DFT results

crystal	symmetry	functional	formation energy [eV per atom]
Li4Zn2SiGeO8	Pm	MACE-MPA-0 (machine-learned potential)	-2.22